At the r2SCAN-D4/SMD//B3LYP-D4 level, the rupture of the Si–N linkage of SiF₃–NHSi(NH₂)₃ (a molecular model of silicon nitride) by HF and H₃O⁺ acting together in water (extra explicit H2O: 3, etchant: 1 mol/L, preassociated, mechanism: associative) (remark: this method missed its lab check) shows a complexation free energy at 25 °C (reactant complex minus separated reactants) of -28.9 kJ mol⁻¹, a free energy of TS1 with respect to the isolated reactants at 25 °C (Si–F formation with 2 H transfers) of -23.8 kJ mol⁻¹, a Gibbs energy change from the separated reactants to the first intermediate (adduct) at 25 °C of -77.8 kJ mol⁻¹, a free energy of the hydrogen-transfer transition state TS2 with respect to the isolated reactants at 25 °C of -45.5 kJ mol⁻¹, a Gibbs energy ΔG of the 2nd intermediate (addition complex) relative to the infinitely separated reactants at 25 °C of -59.2 kJ mol⁻¹ and a relative Gibbs energy of the third transition state (Si-O bond formation, 25 °C, separated reactants = 0) of -48.5 kJ mol⁻¹.
At the PBE0-D3(BJ)//ωB97X-D3(BJ) level, the gas-phase reaction MoCp2 + Si(OOH)(OSiH3)3 → MoH(OOSi(OSiH3)3)Cp2 (second reactant: a molecular model of a hydroperoxide; surface modeled: silica) (remark: not checked against measurements) shows an activation enthalpy ΔH‡ at 298 K for the triplet pathway from isolated reactants of 37.6 kJ mol⁻¹.
At the harmonic transition-state theory on rev-vdW-DF2 level, F transfer from adsorbed SiCl₃F to the Si/Ti-terminated C54-TiSi₂(131) surface (unit cell with a < b < c) to give SiCl₃* and F* (remark: this method missed its lab check on barriers; the path may rise further; only an estimate, as no saddle converged; further bonds break past the saddle) shows a log10 of the rate constant of the forward reaction in s⁻¹ at 200 °C of 11.0, a log10 of the rate constant of the forward reaction in s⁻¹ at 300 °C of 11.2, a log10 of the rate constant of the forward reaction in s⁻¹ at 400 °C of 11.3, a log10 of the site-normalized backward rate constant in s⁻¹ at unit coverages, 300 °C of -7.5 and a log10 of the fraction of gas-phase collisions with the surface that lead to reaction at 300 °C of 0.0.
At the HSE06+D3(BJ) level, an O vacancy near the interface of an amorphous Al₂O₃ layer on a WSe₂ monolayer (z = 3.8 Å into a-Al₂O₃ (z = 0 at interface 2), bonding neighbors: 3 Al) (remark: one site in one model) shows a net spin moment, q = +2 of 0.00 μB and a minimum aluminum–aluminum separation across the vacancy in the +2 charge state of 3.28 Å.
At the r2SCAN+rVV10 level, AlEt3 adsorbed on aminated monoclinic HfO2(001), with 3.8 bridging NH2 and 3.8 bridging OH per nm² (intact molecule, surface coverage 0.95 nm^-2) (remark: the surface is metastable, as it has a lower form) shows a shortest interfacial Al-O bond, adsorbate Al to substrate O of 1.92 Å and a maximum change in Al–C bond length upon adsorption of 0.051 Å.
At the PBEsol ΔSCF on r2SCAN+rVV10 geometries level, a surface O atom (bonded to Si, and to Sr of the adsorbate; 0.3 Å below the adsorbate-free surface's top heavy atom) beside reacted Sr(C5Me5)2 (split into C10H15Sr (on O) and C10H16 (with H from the slab, with no bond to the surface)) on α-cristobalite SiO₂(101) surface with 4.9 single silanol groups per nm² (surface coverage 0.61 nm⁻²) (remark: its lab check passed, but had no case like this; other products may be lower) shows an O 1s binding energy (referenced to the vacuum level of the adsorbate-free surface, calibrated to one measured line) of 535.16 eV and an O 1s binding energy shift relative to the substrate peak of -2.79 eV.
According to LAK on r2SCAN geometries, a Zn atom (bonded to 4 O; 3.69 Å from the defect) at interstitial H (charge -1; as H on metal; nearest metals Zn at 1.7 Å, Zn at 1.8 Å, Zn at 2.8 Å, Zn at 3.1 Å and In at 3.5 Å) in amorphous In-Zn-O with In:Zn = 1:1 (remark: such values missed their lab check; a learned potential made the glass; usually not the lowest form at this charge) has an electric quadrupole interaction constant C_Q(⁶⁷Zn) of 21.8 MHz.
According to PBEsol on r2SCAN geometries, W migration by the vacancy mechanism in Pd2Si (space group P-62m) (on Pd's site, paired with a vacancy of Pd, rich limits set by the pure elements or spontaneous vacancies, ignoring other compounds) (remark: the same calculation in r2SCAN missed its lab check; diffusion in real samples may be far faster) has a diffusion activation energy at the equilibrium vacancy concentration under Pd-rich conditions of 3.20 eV and a diffusion activation energy at the equilibrium vacancy concentration under Si-rich conditions of 2.06 eV.
According to RPBE, silicon diffusing along a symmetric Σ3 (112)[11̄0] tilt grain boundary in BCC tungsten (remark: the same calculation in r2SCAN missed its lab check) has a migration barrier of the Si_W–V_W complex in the [11̄0] direction of 1.96 eV and a migration barrier of the Si_W–V_W complex in the [111̄] direction of 1.88 eV.
According to r2SCAN-D4/SMD//B3LYP-D4, Sn-O bond scission by aqueous HF₂⁻ in Sn(OH)₃-OSi(OH)₃ (a model cluster for Sn silicate) (with 3 more explicit water molecules and 1 mol dm⁻³ etchant, entering group attaches to the metal first, not the most favourable route found) (remark: this method missed its lab check; the metal has fewer neighbors than in many solids, so may react far more easily than its film; the metal may hold too few waters; ωB97M-V's barriers on metals are below measured ones; forms with a further bridge, which can be much lower, were left out) has a ΔG‡(25 °C, largest rise from reactants or any earlier minimum) of 50.0 kJ mol⁻¹.
According to detailed balance with unit sticking on rev-vdW-DF2, Al(C2H5)2Cp adsorbed on Al/Ru-terminated RuAl(110) (remark: this method missed its lab check on binding energies; an adsorbate's ring lies on the surface, and has nearly left its metal) has a log₁₀ of the desorption rate coefficient in s⁻¹ at 200 °C of -13.8, a log₁₀ of the desorption rate coefficient in s⁻¹ at 300 °C of -7.7 and a log₁₀ of the desorption rate coefficient in s⁻¹ at 400 °C of -3.4.
According to ωB97M-V//ωB97X-D3(BJ), the gas-phase oxidative addition Rh(EtCp) + SiHCl3 → RhH(SiCl3)(EtCp) (remark: this method missed its lab check on transition metals' reaction enthalpies; an atom bridges the metal and another atom in the product) has an enthalpy of reaction at 298 K of -213.7 kJ mol⁻¹, a reaction Gibbs free energy (T = 100 °C, p = 1 bar) of -140.2 kJ mol⁻¹, a reaction Gibbs free energy (T = 200 °C, p = 1 bar) of -119.7 kJ mol⁻¹, a reaction Gibbs free energy (T = 300 °C, p = 1 bar) of -99.2 kJ mol⁻¹ and a reaction Gibbs free energy (T = 400 °C, p = 1 bar) of -78.8 kJ mol⁻¹.